First-principles data

Crystal & Symmetry & System & Theory & Remark & Result \\
\hline
W4PI & P4mm & - & PBE & - & density of states within about 0.2 eV of the Fermi level 0.678 states/eV per atom \\
monoclinic ordered SnSi₁.₅Ge₀.₅C₂ & Cm & - & r²SCAN+rVV10 & - & volume 14.4 Å³/atom \\
CaS3 & Pmm2 & at 1 GPa & PBEsol & doubtful: the k-mesh, or the interpolation on it, may be too coarse & lattice constant a 4.169 Å; lattice constant b 5.107 Å; lattice constant c 3.841 Å; density 2.767 g/cm³; mean distance to the nearest neighbour 2.459 Å; shortest distance from Ca to its first shell of neighbours 2.790 Å \\
tetragonal ordered ZnSe₀.₈Te₀.₂ & I4̄m2 & - & mBJ & doubtful & hole mass (harmonic mean over directions) 0.450 m_e \\